pyrite-type ZnO2 by DFT-PBEsol → static relative permittivity 10.6
Cu3In4 (space group Cmmm), on the lattice of Rh3In4 by WC → mean density of states in a window of roughly ±0.2 eV centred on EF 0.333 states/eV per atom
Hf2SSeTe2 (space group Pm) by r2SCAN+rVV10 → calculated energy gap 0.00 eV
YCuZn (space group Cmcm) by BEEF-vdW → average volume per atom 19.3 Å³ per atom
Li3AgBr4 (space group I-42m) by hybrid DFT (HSE06) → calculated minimum direct energy gap 4.509 eV
MnCdCl2 (space group C2/m) by PBEsol+DMFT → maximum long-time d-shell magnetic moment in the paramagnetic phase 4.850 μB, instantaneous d-shell moment (maximum over sites) 4.865 μB
TeF6 (space group Im-3m), under 8 GPa pressure by r2SCAN+D3(BJ) → calculated minimum direct energy gap 5.888 eV
NiCuSb2 (space group P-3m1), +2% biaxial strain in the (11-20) plane by HSEsol → mean density of states in a window of roughly ±0.2 eV centred on EF 0.272 states/eV per atom, avg. Fermi velocity vF 9.483 10⁵ m/s, energy relative to the unstrained structure 7.254 meV per atom, average in-plane stress (tensile positive) 3.054 GPa
In2AsSb (space group P3m1) by PET-OMAD-S (machine-learned potential) (remark: without LO-TO splitting) → top zone-centre optical mode 198 1/cm
LaBiSc2O6 (space group R3) by DFT-PBEsol → harmonic average of the effective mass of holes over crystal directions 9.106 m₀, Voigt–Reuss–Hill shear modulus 64.63 GPa, modulus of elasticity (Hill average) 165.6 GPa, elastic stiffness constant C11 258.7 GPa, elastic stiffness constant C12 127.1 GPa
Cu2AuIn (space group P4/mmm) by DFT (LDA) → calculated energy gap 0.00 eV
LaNiIn2Si (space group Imm2), keeping the LaPdIn2Si lattice by PBEsol+DMFT → calculated energy gap 0.00 eV
NbMo4Si (space group Amm2) by hybrid DFT (HSE06) → average volume per atom 15.2 Å³ per atom
Al3InN2PAs (space group Cm) by PET-OMat-S (machine-learned potential) → heat of formation -0.35 eV/atom
Ga7NP3Sb3 (space group R3m) by DFT (r2SCAN) → heat of formation -0.16 eV/atom
La6As2SbBiP2 (space group C2/m) by hybrid DFT (HSE06) → calculated energy gap 0.00 eV
Sr6SiGeO2 (space group Imm2), under 1 GPa pressure by DFT-PBEsol → lowest q = 0 optical phonon frequency ν_opt (minus sign if imaginary) 13.93 1/cm
NaRb2TlCl6 (space group R-3) by HSE06+BSE → binding energy of the lowest zero-momentum exciton 1.322 eV, optical gap (lowest bright exciton) 2.330 eV
TiNiPd2 (space group P4/mmm), under 9 GPa pressure by DFT-PBEsol (remark: without LO-TO splitting) → top zone-centre optical mode 257 1/cm
WTa2Al (space group P4_2/mmc) by r2SCAN+SOC → heat of formation -0.13 eV/atom
Co4Al3Si (space group P4/mmm) by MACE-MPA-0 (machine-learned potential) → heat of formation -0.59 eV/atom
Li4HF3 (space group Pm-3m), +0.75% shear strain between [110] and [001] by PBEsol+D3(BJ) → orientationally averaged electronic relative permittivity εr,∞ 2.368, long-wavelength refractive index n∞ averaged over polarisation directions 1.539
AuCu2Zn (space group I-4m2) by DFT (r2SCAN) → heat of formation -0.12 eV/atom
Ba2GaSbO6 (space group Fm-3m) by TPSS (remark: doubtful) → harmonic average of the effective mass of holes over crystal directions 0.988 m₀